With RPBE, we obtain for Ru at the Σ11 [11̄0] symmetric tilt grain boundary with (113) boundary plane in fcc Ir (1.17 solute atoms per nm²) (remark: the same calculation in r2SCAN missed its lab check; the solute's site lies off the boundary plane) a segregation energy from its most stable site in bulk Ir (negative if bound) (most stable site) of -0.01 eV.